At the LDA level, tetragonal CaPdPtGe2 (I-4m2) shows an average DOS within approximately ±0.2 eV of the Fermi level of 0.520 states/eV per atom.
According to GGA-PBEsol, tetragonal Y5Ir4In (P4/mmm) (remark: doubtful) has an average DOS within approximately ±0.2 eV of the Fermi level of 0.482 states/eV per atom.
According to r2SCAN+rVV10, a (001)-oriented monoclinic TaNb2W8 surface (C2/m) (thickness t = 13.7 Å) has an average DOS within approximately ±0.2 eV of the Fermi level of 0.662 states/eV per atom.
According to r2SCAN+rVV10, tetragonal V4Rh4Co (I4/mmm) has an average DOS within approximately ±0.2 eV of the Fermi level of 0.940 states/eV per atom.
According to HSE, the (010) surface of IrRh2In3 (Cmmm) (19.7 Å film) has an average DOS within approximately ±0.2 eV of the Fermi level of 0.329 states/eV per atom.
According to optPBE-vdW, a (11-20)-oriented rhombohedral FeCo3Ni3 surface (R3m) (thickness t = 3.7 Å) has an average DOS within approximately ±0.2 eV of the Fermi level of 1.433 states/eV per atom, a near-E_F spin polarization of -76.10 % and a max. atomic spin moment m_s of 2.828 μB.
According to MS-PBEl, rhombohedral BaRh2In (R-3m) has an average DOS within approximately ±0.2 eV of the Fermi level of 0.757 states/eV per atom and a ⟨v_F⟩ of 3.617 10⁵ m/s.
At the HSE level, the (11-20) surface of YAuSi (P63mc) (10.6 Å film) shows an average DOS within approximately ±0.2 eV of the Fermi level of 0.201 states/eV per atom.
At the r²SCAN level, a (11-20) film of NiSnBi (about 8 Å thick (on the ordered crystal's own axes)) (remark: doubtful) shows an average DOS within approximately ±0.2 eV of the Fermi level of 0.422 states/eV per atom.
At the BLYP level, triclinic Ti4Nb2Mo (P-1) shows an average DOS within approximately ±0.2 eV of the Fermi level of 1.367 states/eV per atom.
At the HSE level, a (110)-oriented orthorhombic V2Ru2Ga surface (Cmcm) (thickness t = 8.9 Å) shows an average DOS within approximately ±0.2 eV of the Fermi level of 0.440 states/eV per atom.
According to HSE, the (100) surface of CaPtPdGa2 (P4/nmm) (8.2 Å film) has an average DOS within approximately ±0.2 eV of the Fermi level of 0.354 states/eV per atom.
According to LDA, a (110)-oriented tetragonal Ti4CuGa5 surface (P4/m) (thickness t = 4.4 Å) has an average DOS within approximately ±0.2 eV of the Fermi level of 1.281 states/eV per atom.
At the HSE level, a (100) slab of Nb2Au (thickness ≈ 8 Å, Ta substituted for the outermost Nb) shows an average DOS within approximately ±0.2 eV of the Fermi level of 0.488 states/eV per atom.
According to LDA, the (001) surface of TiNb5Mo6 (Immm) (20.3 Å film) has an average DOS within approximately ±0.2 eV of the Fermi level of 0.865 states/eV per atom.
According to r²SCAN, LaRh2NiGa4 (R-3m) has an average DOS within approximately ±0.2 eV of the Fermi level of 0.438 states/eV per atom.
At the r²SCAN level, cubic RuRhAl2 (Fm-3m) shows an average DOS within approximately ±0.2 eV of the Fermi level of 0.260 states/eV per atom and a ⟨v_F⟩ of 8.925 10⁵ m/s.
According to HISS, a (100) slab of Zr2Co2Sn (~11 Å thick, indexed on the ordered crystal's axes, outermost Co replaced by Fe) has an average DOS within approximately ±0.2 eV of the Fermi level of 0.294 states/eV per atom, a near-E_F spin polarization of 48.73 % and a max. atomic spin moment m_s of 3.142 μB.
At the AM05 level, a (11-20)-oriented rhombohedral CaCoNi2Ga4 surface (R-3m) (thickness t = 10.0 Å) shows an average DOS within approximately ±0.2 eV of the Fermi level of 0.770 states/eV per atom.
According to r²SCAN, a (001)-oriented tetragonal AgAl8 surface (I4/mmm) (thickness t = 8.0 Å) has an average DOS within approximately ±0.2 eV of the Fermi level of 0.447 states/eV per atom.
At the SCAN+rVV10 level, a (100)-oriented tetragonal YTi2Ga2 surface (I4/mmm) (thickness t = 8.0 Å) shows an average DOS within approximately ±0.2 eV of the Fermi level of 0.753 states/eV per atom, a near-E_F spin polarization of 24.13 % and a max. atomic spin moment m_s of 1.252 μB.
According to HSE06+D3(BJ), a 2D sheet of monoclinic NbSn2PtS8 (P2/m) (number of layers: 2) (remark: doubtful) has an average DOS within approximately ±0.2 eV of the Fermi level of 0.203 states/eV per atom.
At the HSE level, the (010) surface of TiMo8 (C2/m) (6.6 Å film) shows an average DOS within approximately ±0.2 eV of the Fermi level of 0.766 states/eV per atom.
At the HSE level, the (110) surface of Ti2CrZn (P4/mmm) (6.5 Å film) shows an average DOS within approximately ±0.2 eV of the Fermi level of 0.868 states/eV per atom.
At the WC level, a (001)-oriented orthorhombic Nb6Mo5Mn surface (Immm) (thickness t = 6.7 Å) shows an average DOS within approximately ±0.2 eV of the Fermi level of 1.326 states/eV per atom.
At the LDA level, a (11-20)-oriented rhombohedral In3Te surface (R-3m) (thickness t = 4.1 Å) (remark: doubtful) shows an average DOS within approximately ±0.2 eV of the Fermi level of 0.367 states/eV per atom.
At the r²SCAN level, a (110)-oriented tetragonal Fe2CoPtNi2 surface (P4mm) (thickness t = 5.5 Å) shows an average DOS within approximately ±0.2 eV of the Fermi level of 0.880 states/eV per atom and a max. atomic spin moment m_s of 3.210 μB.
According to GAM, a (010)-oriented monoclinic HfNbTi2C4 surface (Cm) (thickness t = 4.7 Å) has an average DOS within approximately ±0.2 eV of the Fermi level of 0.462 states/eV per atom.
According to GGA-PBEsol, a (110)-oriented tetragonal PtCu2 surface (I41/amd) (thickness t = 7.8 Å) has an average DOS within approximately ±0.2 eV of the Fermi level of 0.635 states/eV per atom.
At the r2SCAN+SOC level, a (010)-oriented monoclinic PdGa3Sn surface (P21/m) (thickness t = 3.9 Å) shows an average DOS within approximately ±0.2 eV of the Fermi level of 0.332 states/eV per atom.
At the r²SCAN level, the (311) surface of fluorite-type PtSn2 (Fm-3m) (9.7 Å film) shows an average DOS within approximately ±0.2 eV of the Fermi level of 0.401 states/eV per atom.
At the r2SCAN+rVV10 level, a (10-10)-oriented hexagonal MgScNi surface (P-62m) (thickness t = 12.1 Å) shows an average DOS within approximately ±0.2 eV of the Fermi level of 0.787 states/eV per atom.